Simulation summary

Calculations on a surface Ru atom (bonded to 6 Al and 4 Ru, and to 2 Cl of the adsorbate; 0.2 Å above the adsorbate-free surface's top heavy atom) beside reacted WCl6 (split into Cl4W (on Al and Ru) and 2 × Cl (on Al and Ru)) on bare RuAl(110) (coverage 1.00 per nm²) with RPBE ΔSCF on r2SCAN+rVV10 geometries (remark: its lab check passed, but had no case like this; other products may be lower) yield a Ru 3d5/2 relative binding energy (substrate line set to zero) of 0.19 eV.